## Ag2CdGeSeTe3 in Cm, (010) surface, 13.3 Å film
r2SCAN results
electron affinity χ: 4.64 eV

## (100)-oriented Au1 Pt1 Rh1 Ti1 surface in I-4m2, #119, 7.9 Å thick film
PBEsol results
theoretical band gap: 0.00 eV

## (11-20)-oriented Al3 In1 N2 P2 surface in P3m1, #156, 3.5 Å thick film
r2SCAN results
surface energy γ: 0.21 J/m^2

## Se3 Si1 Tl2 in P-1, #2, neutral Se<sub>Tl</sub> (8-fold site), 36-atom cell, chemical potentials of the pure elements
optB86b-vdW results
remark: doubtful: it includes the strain energy of another functional's geometry
E<sub>form</sub>: 1.91 eV

## Co1 F8 Mg1 Zn2 in P-1, #2
LDA results
remark: doubtful: it includes the strain energy of another functional's geometry
mixing energy relative to Mg<sub>3</sub>CoF<sub>8</sub> and Zn<sub>3</sub>CoF<sub>8</sub> in the C2/m structure: 1.418 meV per atom

## Ca1 P1 Rh1 in P2<sub>1</sub>3, #198
r²SCAN+SOC results
density of states within about 0.4 eV of the Fermi energy: 0.284 states/eV per atom

## Ba2SnBi2 in Immm, (001) surface, 5.1 Å film
HSE06 results
density of states within about 0.2 eV of the Fermi energy: 0.857 states/eV per atom

## (101)-oriented Cu4 Mo1 Pt5 surface in P4/mmm, #123, 5.4 Å thick film
optPBE-vdW results
vacuum work function: 5.23 eV